Simulation summary

An O atom (bonded to 2 Ga and 1 Zn; 3.00 Å from the defect) at an O vacancy holding two H (charge +2; as one H on metal and a hydroxyl; the missing O was bonded to 1 Ga and 3 Zn; nearest metals Ga at 1.8 Å, Zn at 1.9 Å, Zn at 2.5 Å, Ga at 3.2 Å and Zn at 3.2 Å) in amorphous Ga-Zn-O with Ga:Zn = 1:5 was studied in DFT-r2SCAN (remark: such values missed their lab check; a learned potential made the glass), where its ¹⁷O quadrupole coupling constant (C_Q) equals 4.93 MHz and its ηQ equals 0.53. An O atom (of a hydroxyl; neighbours Zn at 1.99 Å (which has 3 O), In at 2.17 Å (6 O), In at 2.30 Å (6 O); H at 1.025 Å; 1.03 Å from the defect) at interstitial H (charge -1; as a hydroxyl; nearest metals Zn at 2.3 Å, Zn at 2.5 Å, In at 2.6 Å, In at 2.6 Å and In at 2.8 Å) in amorphous In-Zn-O with In:Zn = 1:2 was studied in DFT-r2SCAN (remark: such values missed their lab check; a learned potential made the glass; it may ionize in a larger cell; metals trap two of the electrons, and in HSE06 such forms are almost never as stable as charge +1; includes a lasting rearrangement of the glass), where its ¹⁷O quadrupole coupling constant (C_Q) equals -2.88 MHz and its ηQ equals 0.34. Within HSE06 on r²SCAN geometries, an O atom (bonded to 2 In and 1 Zn; 3.30 Å from the defect) at interstitial H (charge -1; as H on metal; nearest metals In at 1.9 Å, In at 2.0 Å, In at 2.8 Å, Zn at 3.0 Å and In at 3.2 Å) in amorphous In-Zn oxide (In:Zn = 5:1) (remark: such values missed their lab check; a learned potential made the glass; usually not the lowest form at this charge; includes a lasting rearrangement of the glass) is found to have a ¹⁷O quadrupole coupling constant (C_Q) of 6.63 MHz. Within r²SCAN with semicore states, an O atom (bonded to 1 Ga and 2 Zn at 1.83 to 1.94 Å) in amorphous Ga-Zn-O with Ga:Zn = 1:2 (sample 7, generated by quenching, no defect introduced) (remark: such values missed their lab check; a learned potential made the glass) is found to have a ¹⁷O quadrupole coupling constant (C_Q) of 5.49 MHz.